Computed values

| formula | symmetry | theory | direction-averaged hole mass m$_h$ (harmonic mean) [mₑ] |
|---|---|---|---|
| Zn2Ge2P3Bi | C2 | r2SCAN+SOC | 0.216 |
| Cs2PtS2 | Immm | mBJ | 1.282 |